Simulation summary

Compound  Symmetry  System  Functional  Remark  Magnetic moment [μB/atom]
Ag2FeCuP2O8  P-4  -1.5% uniaxial strain along [001]  revPBE0  doubtful: it relaxed to a cell whose proportions differ from the given one's by over 8%  0.4
AlV₂  I4/mcm  -  HSEsol  -  0.4
TbPtBi  F-43m  on the lattice of TbPtSb  PBEsol+U+SOC  -  2.0
Cl₆Mg₂Mn  C2/m  spins alternating (010) planes  DFT (LDA)  -  0.0
AlIn₂O₆Ti  R3  +2% biaxial strain in the (0001) plane  LAK  -  0.1
MnNi₂RhSe₈  C2/m  at 4 GPa  hybrid DFT (HSE06)  not the ground state  0.3
CoSe₂Zn  P4̄m2  -  rVV10  not the ground state  0.6
MgCrIn4Se8  R3m  -  DFT (r2SCAN)  -  0.3
CoOF  P41212  -  OFR2  not the ground state  0.7
CaMnP₂W  I4̄m2  -  MS-PBEl  -  0.5
FeGeNi₆  P4/mmm  -0.8% uniaxial strain along [001]  DFT (LDA)  -  0.6
Fe₃Si₄  C2/m  spins ferromagnetic  DFT-PBEsol  -  0.1
ordered MnIr₂Ga₀.₅Al₀.₅  P4/mmm  -  hybrid DFT (HSE06)  -  1.1
CoCu₇  P6̄m2  -  BLYP  -  0.1
Cu₂O₆ScTa  R3  -  DFT-PBEsol  doubtful  0.2
CoFe₃Nb₂  P6₃/mmc  -  DFT-PBEsol  -  0.4